## F(ads) on the Ir (111) facet, 1.7 F atoms per nm², energetically preferred site
rev-vdW-DF2 results
F vibrational frequency (lowest of three modes, frozen lattice): 95 cm-1
F vib. freq. (fixed host, 2nd highest of 3 modes): 98 cm-1
ν_max(F) (highest of 3 modes, fixed host): 500 cm-1

## a-InGaZnO4 slab with 6.9 surface OH per nm², reaction HfCl4 → HfCl3* + Cl*, 1.16 nm² slab cell, gas phase at 10 Pa
transition-state theory on rev-vdW-DF2//r2SCAN+rVV10 results
remark: this method missed its lab check on sticking probabilities; a lower path may exist; an unconfirmed saddle; one patch of a glass that a learned potential made; other bonds change too; the slab has a lower form; with estimated vibrations
log10 of the reverse rate constant in s⁻¹ at 250 °C: 0.7